First-principles data

formula, symmetry, system, theory, work function φ [eV]
MgPt2In, I4/mmm, "(100) surface, 8.3 Å film", DFT (r2SCAN), 4.17